Al3Cu2Ag3 in P3m1 by EAM (force field) → G_VRH 30.78 GPa, Hill Young's modulus E_H 84.05 GPa, c11 160.1 GPa, c12 94.95 GPa, c13 72.36 GPa, c33 142.3 GPa
AgLaSrSe3(100) slab in P2_1/m, film 7.6 angstroms in thickness by r2SCAN → ionisation energy 5.00 eV